Simulation summary

formula	symmetry	theory	ΔHf [eV/atom]
BiFeSc4	C2/c, No. 15	DFT-r2SCAN	-0.31